{"compound": "solid Rh(C15H23Si2)(cod) (C15H23Si2 has SMILES C[Si](C)(C)c1cc([Si](C)(C)C)[c-]2ccccc12)", "system": "hypothetical P21/c molecular crystal with 4 formula units in the primitive cell, packing taken from the Co analog", "method": "PBE0-D4//rev-vdW-DF2", "remark": "the same calculation in rev-vdW-DF2 missed its lab check on differences between like compounds", "static sublimation energy (no vibrations) [kJ/mol]": 111.9, "sublimation enthalpy at 298 K (estimated as the static energy minus 2RT) [kJ/mol]": 107.0, "D4 dispersion part of the static sublimation energy [kJ/mol]": 152.8}
{"compound": "rock salt-type AlN:Ca,V (16.7% Ca, 8.33% V, relative to all cations)", "system": "zero stress, one Al36Ca8V4N48 special quasirandom structure (SQS)", "method": "r²SCAN+rVV10", "mean Bader charge of Al [e]": 2.52, "mean Bader charge of V [e]": 2.01, "mean Bader charge of Ca [e]": 1.40, "mean Bader charge of N [e]": -2.29}
{"compound": "Li interstitial in a-Si4O5N2", "system": "total charge +1, E_F halfway between the band edges, sample mean over cells with the metal at each cell's lowest-energy site", "method": "PBEsol on r²SCAN geometries", "remark": "not checked against measurements; a learned potential made the glass", "solution energy (against bulk Li) [eV]": -1.39, "solution energy (against a free Li atom) [eV]": -3.07}
{"compound": "AlN(0001) with 0.75 ML OH and 0.25 ML H2O on the top-layer Al atoms", "system": "band of the torsion of OH bonded to Al (mixed with the torsion of OH2 bonded to Al; one mode per cell), cell area 1.0 nm²", "method": "PBEsol", "remark": "not checked against measurements; the slab has an unscreened polarization field", "infrared intensity (per cell, field normal to the surface) [km/mol]": 0.1}
{"compound": "[Ti(HPO4)(OH)3(H2O)2]- in aqueous media", "system": "distorted octahedral, singlet, ligand bound by 1 phosphoryl O, protonated at phosphoryl O; ligand, in any protonation state: phosphate", "method": "ωB97M-V/SMD//B3LYP-D4 with no outer waters", "HOMO energy [eV]": -9.926, "LUMO energy (may be a diffuse state) [eV]": 0.636, "continuum solvation energy [kJ/mol]": -323.3, "dipole moment (about the center of mass) [D]": 4.43}
{"compound": "an adatom of H on free-standing monolayer MoS2 (2H) under 2% biaxial tension", "method": "HSE06", "most stable charge with Fermi level in mid gap [e]": 1, "highest stable charge [e]": 1, "lowest stable charge [e]": 0.00}
{"compound": "an O vacancy with added 2 H near the interface of amorphous HfO2 on amorphous InGaZn4O7", "system": "0.6 Å into the amorphous InGaZn4O7 from interface 1", "method": "HSE06", "remark": "one site in one model; a nearby site is lower; a lower state of another sort isn't counted; includes a wider rearrangement of the stack; a lower structure may be missing; not checked against measurements", "binding energy (positive if bound) relative to 2 separate atoms of interstitial H 5.8 Å into the amorphous InGaZn4O7 (Fermi level at the CBM of amorphous InGaZn4O7) [eV]": 0.43}
{"compound": "ScBr2(ads) on Al3Sc(111) with Al/Sc termination", "method": "rev-vdW-DF2", "shortest bond from adsorbate Sc to surface Al [Å]": 2.71, "shortest bond from adsorbate Sc to surface Sc [Å]": 3.64, "shortest bond from adsorbate Br to surface Sc [Å]": 2.80, "Sc-Br bond length within the adsorbate [Å]": 2.59}
{"compound": "gaseous RuI", "system": "name: ruthenium monoiodide", "method": "CCSD(T)//ωB97X-D3(BJ)", "remark": "not checked against measurements", "vertical ionization energy [eV]": 7.76, "adiabatic ionization energy [eV]": 7.77, "adiabatic electron affinity [eV]": 1.68}
{"compound": "A15 Zr3Hg", "system": "r2SCAN lattice parameters and atomic positions", "method": "r²SCAN + SOC + Boltzmann transport with a constant mean free path", "remark": "not checked against measurements", "transverse orbital magnetoresistance Δρ/ρ (averaged over three axes, with field times mean free path at 100 T nm) [%]": 1.7, "transverse orbital magnetoresistance Δρ/ρ (averaged over three axes, with field times mean free path at 1000 T nm) [%]": 44, "longitudinal orbital magnetoresistance Δρ/ρ (averaged over three axes, with field times mean free path at 100 T nm) [%]": 0.88, "longitudinal orbital magnetoresistance Δρ/ρ (averaged over three axes, with field times mean free path at 1000 T nm) [%]": 22}
{"compound": "In-Ga-Zn oxide (amorphous, 2:1:1 metal atomic ratio)", "system": "Zn atom (neighbours O at 1.91, 1.93 and 1.99 Å; H at 1.66 Å; nearest metal Zn at 2.74 Å; 1.66 Å from the defect) at an O vacancy holding one H (charge -1; as H on metal; the missing O was bonded to 2 In and 2 Zn; nearest metals Zn at 1.5 Å, Zn at 2.1 Å, In at 2.5 Å, In at 2.5 Å and In at 2.9 Å)", "method": "r²SCAN ΔSCF", "remark": "not checked against measurements; a learned potential made the glass; it may ionize in a larger cell; metals trap two of the electrons, and in HSE06 such forms are almost never as stable as charge +1; includes a lasting rearrangement of the glass; without the cell's charged background, about 0.2 eV higher per unit of positive charge", "core-level Zn 2p binding-energy shift (relative to its element's mean in the defect-free film) [eV]": -0.11}
{"compound": "solid Ir2(C3H3N2)2(CO)4 (C3H3N2 has SMILES c1cn[n-]c1)", "system": "molecular crystal, space group Pnma, 4 formula units per primitive cell, hypothetical packing copied from the Rh analogue", "method": "rev-vdW-DF2", "mean Ir-C bond length [Å]": 1.860, "mean Ir-N bond length [Å]": 2.075, "shortest intermolecular C-C contact [Å]": 3.25, "shortest intermolecular O-H contact [Å]": 2.46, "shortest intermolecular O-O contact [Å]": 2.90, "shortest intermolecular Ir-Ir contact [Å]": 4.40}